When a C atom (bonded to H and 2 C) of intact adsorbed hexafluoroacetylacetone (enol) on bare a-InGaZnO4 (coverage 0.86 per nm²) is calculated with PBEsol ΔSCF on r2SCAN+rVV10 geometries (remark: not checked against measurements; one small patch, and a learned potential made the glass; at best metastable, as a reacted form is lower; a bond of the surface opens), the ΔEB(C 1s) relative to C bound to H and 2 C in gaseous H(hfac) is -1.34 eV. We ran r2SCAN ΔSCF on r2SCAN+rVV10 geometries on an I atom (bonded to Si, and to Ir of the surface) of intact adsorbed SiH2I2 on Ir(111) surface with a 1/4 ML (2×2) oxygen overlayer in fcc hollow sites (coverage 0.98 per nm²) (remark: not checked against measurements; at best metastable, as a reacted form is lower) and found that its ΔBE(I 3d5/2) vs. I bonded to Si in SiH2I2(g) (adsorbate-free surface work function Φ added) is -1.55 eV, its initial-state I 3d5/2 chemical shift referenced to Si-bonded I in the free SiH2I2 molecule, after adding the surface's pre-adsorption work function is 1.26 eV and its final-state component ΔE_final of the I 3d5/2 shift from I bonded to Si in SiH2I2 gas, after addition of the work function of the surface without adsorbate is -2.81 eV. We ran PBE0-D3(BJ)//ωB97X-D3(BJ) on gaseous SiH2(AsH3) (name: (arsine)dihydridosilicon) (remark: not checked against measurements) and found that its vertical ionization energy is 7.96 eV and its adiabatic ionization potential with rearrangement of the cation is 7.12 eV. We ran r2SCAN ΔSCF on an O atom (neighbours Zn at 2.00 Å (which has 4 O), In at 2.17 Å (6 O), In at 2.17 Å (5 O), In at 2.20 Å (5 O); 2.75 Å from the defect) at an O vacancy (charge +2; the missing O was bonded to 3 In and 1 Zn; nearest metals In at 2.3 Å, In at 2.3 Å, Zn at 2.6 Å, In at 2.6 Å and In at 3.7 Å) in amorphous In-Ga-Zn oxide (In:Ga:Zn = 5:1:3) (remark: not checked against measurements; a learned potential made the glass; without the cell's charged background, about 0.2 eV higher per unit of positive charge) and found that its ΔBE(O 1s) relative to the O mean in the defect-free film is 0.09 eV. When the reaction CH3* + H* → CH4(g) (recombinative desorption) at two top atoms that surface each other across a trough (Ga-CH3 and As-H) on otherwise clean GaAs(110) surface (1.35 nm² cell) is calculated with rev-vdW-DF2//r2SCAN+rVV10 (remark: r2SCAN+rVV10 missed its lab check on barriers), the activation energy is 1.06 eV and the reverse barrier from the adsorbed products is 1.87 eV. We ran DFT (r2SCAN) on an ordered substitutional alloy with P occupying 1/8 of the N sites in AlN in P63mc (wurtzite structure, neutral Al8N7P cell of symmetry P3m1) and found that its average lattice parameter a referred to the host unit cell is 3.204 Å, its average c-axis length normalized to the host unit cell is 5.122 Å and its volume difference from the pure host crystal per phosphorus atom is 16.0 Å³. When an N atom (in C4H14N3Sn; bonded to 2 C and Sn; one of 2 alike) of the adsorbed product of the step O-Sn(NMe2)3* + NH3 → O-Sn(NH2)(NMe2)2* + HNMe2 (earlier: Sn(NMe2)4 binds at O-H and loses NMe2 as HNMe2) on α-cristobalite SiO2(101) slab with single (Q3) silanols at a coverage of 4.9 nm⁻² (coverage 0.61 per nm²) is calculated with PBEsol ΔSCF on r2SCAN+rVV10 geometries (remark: not checked against measurements; the product may have lower forms), the ΔEB(N 1s) vs. gas-phase Sn[N(CH3)2]4 (N bonded to 2 C and Sn) is 0.73 eV. When zinc blende GaN with Zn on 33.3% of the cation sites and Nb on 16.7% of the cation sites (stress-free, one quasi-random Ga24Zn16Nb8N48 cell) is calculated with DFT (r2SCAN) (remark: not checked against measurements), the energy relative to the wurtzite phase is 31.3 meV per formula unit. We ran r2SCAN+rVV10 on the band of the umbrella of CH3 bonded to Ge (one mode per cell) at the reacting site after the step SiH3CH3(g) → SiH3* + CH3* (at the two atoms of one dimer (bare Ge and bare Ge)) on otherwise H-terminated Si(001)-2×1 (2.4 nm² cell) (remark: the product may have lower forms) and found that its harmonic wavenumber is 1229 cm⁻¹ and its ν̃_harm with H replaced by ²H is 950 cm⁻¹. We ran r2SCAN+rVV10 on the 180° domain wall on (100) in tetragonal BaTiO3 (at -0.5% biaxial strain across the polar axis) (remark: this method missed its lab check) and found that its DW width 2ξ from tanh fit is 2.2 Å. We ran PBEsol ΔSCF on r2SCAN+rVV10 geometries on an O atom (in Cl3OW; bonded to W) of reacted WOCl4 (split into Cl3OW (on O and Ru) and Cl (on Ru)) on Ru(0001) slab with an ordered (2×2) overlayer of O adatoms in threefold hcp positions (¼ monolayer) (coverage 0.99 per nm²) (remark: not checked against measurements; other products may be lower) and found that its ΔBE(O 1s) vs. O bonded to W in WOCl4(g) (adsorbate-free surface work function Φ added) is -3.33 eV. When O on B's site beside Cl on N's site in free-standing monolayer h-BN is calculated with hybrid DFT (HSE06) (remark: the same atoms are lower as another defect; depends on the cell's size; not checked against measurements), the association energy (positive = bound) for neutral defects is 5.28 eV.